{"compound": "AgAl3As2Te2", "space_group": "P-4m2", "method": "DD-RSH-CAM with spin-orbit coupling", "theoretical difference between the lowest direct and fundamental band gaps (E_dir − Eg) in DD-RSH-CAM [eV]": 0.02}
{"compound": "RbScTe2", "space_group": "R-3m", "method": "DD-RSH-CAM with spin-orbit coupling", "theoretical difference between the lowest direct and fundamental band gaps (E_dir − Eg) in DD-RSH-CAM [eV]": 0.72}
{"compound": "Cs2Li3GaO4", "space_group": "Ibam", "method": "DD-RSH-CAM with spin-orbit coupling", "theoretical difference between the lowest direct and fundamental band gaps (E_dir − Eg) in DD-RSH-CAM [eV]": 0.00}
{"compound": "AlAsSeZn", "space_group": "Pmm2", "method": "DD-RSH-CAM with spin-orbit coupling", "theoretical difference between the lowest direct and fundamental band gaps (E_dir − Eg) in DD-RSH-CAM [eV]": 0.00}